First-principles data

compound, case, method, remark, result
SiICH₃(ads) → CH₃(ads) + SiI(ads) on Mo₅Si₃(110) with Si termination, -, RPBE//rev-vdW-DF2, -, activation energy (Ea) relative to the adsorbed reactant state 1.59 eV
"HfO₂ (monoclinic, (001) orientation) on SiO₂ (amorphous)", Hf atom (bonded to 5 O at 1.89 to 2.25 Å and 1 H at 2.01 Å; bonded to the added H; 1.2 Å into the monoclinic HfO2 from the interface) at interstitial H (charge -1; 0.4 Å into the monoclinic HfO2 from the interface) in a stack, r2SCAN ΔSCF on HSE06 geometries, atoms' shifts narrowly missed their lab check; one small model of the interface; the frozen core made Hf's shifts 21% too large in test molecules, Hf 4f CLS vs. the same atom with the defect absent -0.59 eV
polar orthorhombic (Pca21) HfO2 with Y on 6.25% of the cation sites and Mo on 3.12% of the cation sites, "stress-free, one quasi-random Hf29Y2MoO64 cell, uniform polarization reversal with the polar and spacer layers swapping roles", PBEsol, not checked against measurements, "ΔE between final and initial polarization states, E_final − E_initial, with dopants kept on their original sites 1.5 meV per formula unit; Psp (half the switching charge along c) 53.7 μC cm⁻²"
gas-phase ligand exchange Ru(CH₂CHCH₂)₂(cod) + SiH₂Cl₂ → Ru(CH₂CHCH₂)(cod)Cl + SiH₂ClCH₂CHCH₂, "cod: 1,5-cyclooctadiene", r2SCAN-D4//ωB97X-D3(BJ), "not checked against measurements; part of the path wasn't followed, so the barrier may be higher", activation enthalpy at 298 K relative to the separated reactants on the singlet surface 129.5 kJ mol⁻¹
Al vacancy near the interface of a SiO₂ layer on the polar faces of Al₀.₂₅Ga₀.₇₅N, "5.9 Å into the Al0.25Ga0.75N from interface 1, the metal face, (0001), of Al0.25Ga0.75N against SiO2, at a site bonded to 4 N, Fermi level at the VBM of Al0.25Ga0.75N, against fcc Al", r²SCAN, one site in one model; the defect moves or rebonds away from this site; not converged with the cell's size; an unsure charge correction; not checked against measurements, defect formation energy in charge state +3 8.30 eV
interstitial H near the interface of amorphous Al2O3 on ZnO(11-20), "5.5 Å into the ZnO from interface 1, bonded to 1 O at charge +1, bonded to 3 Zn at charge -1", HSE06, one site in one model, "net spin polarization N↑ − N↓ in charge state +1 0.00 Bohr magnetons; nearest-neighbour distance of the H atom (H–O), q = +1 0.970 Å; IAO partial charge on H (charge state +1) 0.33 e"
PtO(CH₂CHCH₂)(ads) → PtO(ads) + CH₂CHCH₂(ads) on Pt(111), -, harmonic transition-state theory on optB88-vdW//rev-vdW-DF2, the same calculation in rev-vdW-DF2 missed its lab check on barriers; DFT didn't follow the whole path, "200 °C forward rate constant, log10(k/s⁻¹) 7.7; 300 °C forward rate constant, log10(k/s⁻¹) 8.6; 400 °C forward rate constant, log10(k/s⁻¹) 9.2; log10(k_rev/s⁻¹) at 300 °C, per site at unit coverages 6.7"
Hf₀.₅Zr₀.₅O₂ (polar orthorhombic Pca2₁) doped with Al on 6.25% of the cation sublattice and charge-balanced by vacancies on 1.56% of O sites, "(001) film at +1% biaxial strain, one quasi-random Hf15Zr15Al2O63 cell, uniform polarization reversal with oxygen crossing the cation planes, through Pbcm", PBEsol, not checked against measurements, "ferroelectric switching barrier 153.6 meV per formula unit; ΔE between final and initial polarization states, E_final − E_initial, with dopants kept on their original sites 10.1 meV per formula unit; Psp (half the switching charge along c) 72.8 μC cm⁻²"
amorphous InZnO_x (In/Zn = 2/1), "Zn atom (bonded to 4 O at 1.89 to 2.47 Å), defect-free, quenched sample 3", r²SCAN, such values missed their lab check; a learned potential made the glass, ⁶⁷Zn quadrupole coupling C_Q (eQV_zz/h) 47.7 MHz; asymmetry parameter η of the electric field gradient tensor 0.38
"Si dangling bond with three O back-bonds near the nitrided SiO₂/Si₀.₇₅Ge₀.₂₅(110) interface, with the Si₀.₇₅Ge₀.₂₅ strained to Si", "6.1 Å into the amorphous SiO2 from interface 1, total charge 0, reaction: Si• + H2O → Si-OH + H", RPBE, "one path at one site in one model; the bonds that change differ from those named; only one step of a longer route, starting from an intermediate; the products have a lower arrangement; not checked against measurements", formation energy of the final state from the neutral dangling bond and gas-phase H₂O 0.03 eV
an N vacancy near the interface of Al2O3 on GaN(0001), "0.9 Å into the GaN from interface 2, the N face, (000-1), of GaN against Al2O3", r²SCAN, one site in one model; a metastable level in HSE06; a lower state of another sort isn't counted; the same calculation in HSE06 missed its lab check, +3/+2 trap level above the GaN valence band edge 0.23 eV
polar orthorhombic (Pca21) HfO2 with Nd on 6.25% of the cation sites and compensating vacancies on 1.56% of the O sites, "(001) film at -2% biaxial strain, one quasi-random Hf30Nd2O63 cell, uniform polarization reversal with the polar and spacer layers swapping roles", PBEsol, not checked against measurements, "ferroelectric switching barrier 67.2 meV per formula unit; ΔE between final and initial polarization states, E_final − E_initial, with dopants kept on their original sites 31.0 meV per formula unit; Psp (half the switching charge along c) 55.0 μC cm⁻²"